Simulation summary

crystal & system & method & remark & most stable defect charge state with the Fermi energy at the top of the silicon valence band [e] & stable charge state with the Fermi level at the conduction band minimum of Si [e] \\
\hline
N on Si's site near the interface of SiO2 on Si(001) (model 3) & 7.3 angstroms inside the silicon from interface 1 & HSE06 hybrid DFT & one site in one model; shallow levels aren't counted & 1 & -1 \\
Ge on Si's site near the interface of HfO2/SiO2 on Si(001) & 1.2 Å into the amorphous SiO2 from interface 2, the first interface of SiO2 with HfO2, at a site bonded to 4 O & HSE06 hybrid DFT & one site in one model; shallow levels aren't counted; includes a wider rearrangement of the stack & 0.00 & -2 \\